Within PBEsol, Zn replacing Sn in ordered Sr0.5Ca0.5Ni2Sn [P-6m2] (12.5% Zn doping) is found to have a density of states within about 0.4 eV of the Fermi energy of 0.658 states/eV per atom.
Within PBEsol, Pd8AgTe2 [C2/m] is found to have a density of states within about 0.4 eV of the Fermi energy of 0.547 states/eV per atom.
The (11-20) surface of LiCeCu2P2 [P-3m1] (7.9 Å film) was studied in PBEsol+SOC, where its surface formation energy equals 1.3 J/m2.
a Nb2V3Fe(10-10) slab [P6_3/mmc] (film thickness 12.9 Å) was studied in r²SCAN+rVV10, where its surface formation energy equals 3.2 J/m2.
Within HSE06, La6PdIn2 [P-62m] is found to have a computed band-gap energy of 0.0 eV.
Within r2SCAN, Mn replacing Sc in Rb2ScAgF6 [R-3] (1 out of 4) is found to have a lattice parameter a of 6.196 Å, a lattice constant c of 15.13 Å, an average bond length at the dopant site (6 nearest neighbors) of 1.944 Å and a change in cell volume per atom of -1.438 %.
Within r2SCAN, ordered Mg0.125Hg0.125Zn0.75Se0.125S0.125Te0.75 [Cm] is found to have a hole effective mass (harmonic mean over directions) of 0.252 m₀ and an excess enthalpy over a mechanical mixture of Cm Mg2Zn6SeSTe6 and Cm Hg2Zn6SeSTe6 of -2.511 meV per atom.
Within LAK, a neutral vacancy on the Mo sublattice in Mo2GaB [P6_3/mmc] (32-atom host supercell) is found to have a density of states within about 0.4 eV of the Fermi energy of 0.396 states/eV per atom.